{"formula": "tetragonal TaAsSe", "sg": "P4/nmm, tetragonal", "case": "lattice parameters set to UAsSe values", "xc": "PBEsol", "D(E) averaged from about 0.2 eV below to about 0.2 eV above EF [states/eV per atom]": 0.743}
{"formula": "rhombohedral Ba4Se3", "sg": "R-3m, rhombohedral", "xc": "HSE06", "D(E) averaged from about 0.2 eV below to about 0.2 eV above EF [states/eV per atom]": 0.393, "VRH shear modulus G [GPa]": 12.03, "Young's modulus (Voigt–Reuss–Hill average) [GPa]": 31.40, "ν_VRH": 0.305, "polycrystalline longitudinal sound velocity [km/s]": 3.100, "polycrystalline transverse sound velocity [km/s]": 1.643}